ScIn2N3 in P-3m1 by DFT (PBEsol) => formation energy from the elements -0.56 eV per atom
Mn2 S6 Ti1 in #12 by TM (remark: doubtful: it includes the strain energy of another functional's geometry) => formation energy from the elements -0.93 eV per atom
As1 Ga3 N1 P1 in #44 by DFT (r2SCAN) => formation energy from the elements -0.31 eV per atom
HfGeO4 in P21212 by MS0 (remark: doubtful: it includes the strain energy of another functional's geometry) => formation energy from the elements -2.69 eV per atom
Bi1 Cu2 Sn1 in #164 by SOGGA (remark: doubtful: it includes the strain energy of another functional's geometry) => formation energy from the elements 0.01 eV per atom
Au2 Mo1 Ni1 in #99 by PET-OMat-S (machine-learned potential) => formation energy from the elements 0.06 eV per atom
B1 Co6 Pb2 in #225 by DFT (r2SCAN) => formation energy from the elements 0.30 eV per atom
Ge1 Li4 O4 in #63 by DFT (LDA) (remark: doubtful: it includes the strain energy of another functional's geometry) => formation energy from the elements -2.21 eV per atom